crystal & space group & theory & shear modulus [GPa] & E [GPa] \\
\hline
Cs₂Rb₄O & I4/mmm & r2SCAN & 2 & 5 \\
BiIn₂Te₃ & P-3m1 & r2SCAN+rVV10 & 18 & 47 \\
V₂As₄O₁₅ & P2₁ & r2SCAN & 28 & 67 \\
WPt & Fd-3m & r2SCAN & 101 & 273 \\
TiPt5Sb & P4/mmm & r2SCAN & 59 & 161 \\
AgMo₆Se₈ Chevrel phase & - & r2SCAN & 13 & 36 \\
CoNiSi₄ & P4/mmm & r2SCAN & 89 & 230 \\
LaY & P6₃/mmc & r2SCAN & 22 & 51 \\
ScNb₃N₄ & Pm-3m & r2SCAN & 158 & 403 \\
PrCu₂Ge₂ & I4/mmm & r2SCAN & 61 & 153 \\
ThCCl & C2/m & r2SCAN+D4 & 20 & 51 \\
Tl₃AsO₄ & P6₃ & r2SCAN & 9 & 21 \\
AgIn₅Se₈ & P-42m & r2SCAN+rVV10 & 15 & 40 \\
monoclinic SrIrO₃ & - & PBEsol & 49 & 133 \\
Zn₈CrTi₇N₁₆ & P1 & r2SCAN & 62 & 165 \\
CaMnRuGe₂ & I-4m2 & r2SCAN & 54 & 136 \\